DFT results

Crystal & System & Functional & Remark & Isotropic ¹³C hyperfine coupling constant [MHz] & ¹³C anisotropic hyperfine parameter b (A∥ = a + 2b) [MHz] & Atomic spin population (Voronoi partitioning) [electrons] \\
\hline
diamond (C) & Al_C, charge +1, spin 1, about C3v symmetry, nucleus: C with 4 C at 1.53 to 1.54 Å, 3.73 Å from the atom with the most spin, mean of 6 alike & DD-PBE0 on HSE06 geometries & probably depends on the cell's size & 0.99 & 0.92 & 0.011 \\
4H-SiC & B_C, 4H polytype, charge +1, spin 1, on the quasi-cubic site of C, about Cs symmetry, nucleus: C with 4 Si at 1.89 to 1.90 Å, 3.08 Å from the atom with the most spin, mean of 2 alike & DD-PBE0 on HSE06 geometries & the ground state is unsure & 5.55 & 4.91 & 0.103 \\